Simulation summary

RPBE predicts that Ta5Ge3 in I4/mcm has an adsorption energy of atomic hydrogen at the GGA-RPBE level of -0.97 eV.